First-principles data

## Rb2SrCdP2 [Pmc2_1, orthorhombic]
r²SCAN+rVV10 results
ΔEf: -0.7 eV atom⁻¹

## CaYV2O6 [Pc]
r²SCAN+U results
ΔEf: -3.1 eV atom⁻¹

## FeNi2RhN [P4/mmm, tetragonal]
r²SCAN results
ΔEf: -0.1 eV atom⁻¹

## Ag2Ga6Al [P-6m2, hexagonal]
r²SCAN results
ΔEf: 0.1 eV atom⁻¹

## In3Sn [P4/mmm]
r²SCAN results
ΔEf: 0.1 eV atom⁻¹

## C11H7O3Re [P-1]
r²SCAN+rVV10 results
ΔEf: -0.2 eV atom⁻¹

## C16H12F16I2N2 [P-1, triclinic]
r²SCAN+rVV10 results
ΔEf: -0.8 eV atom⁻¹

## Fr2TlFeF6 [Fm-3m]
r²SCAN+U results
ΔEf: -2.7 eV atom⁻¹

## Hf6SnSb2 [P-62m, hexagonal]
r²SCAN results
ΔEf: -0.4 eV atom⁻¹

## InMo3S3 [P6_3/m, hexagonal]
r²SCAN results
ΔEf: -0.6 eV atom⁻¹

## LiTaTeO6 [R3, rhombohedral]
r²SCAN results
ΔEf: -2.1 eV atom⁻¹

## Tl2SeO4 [P2_12_12_1, orthorhombic]
r²SCAN results
ΔEf: -0.9 eV atom⁻¹
lab value: Tl2SeO4 (Pnma): formation enthalpy -151 kcal/mol (298 K)

## Tb2OsB6 [Pbam, orthorhombic]
r²SCAN results
ΔEf: -0.7 eV atom⁻¹

## Sr2UPuN4 [P2/m, monoclinic]
r²SCAN results
ΔEf: -1.4 eV atom⁻¹

## Y4GaCSb [Cmcm, orthorhombic]
r²SCAN results
ΔEf: -0.8 eV atom⁻¹

## MoPtSi [Pnma, orthorhombic]
r²SCAN results
ΔEf: -0.5 eV atom⁻¹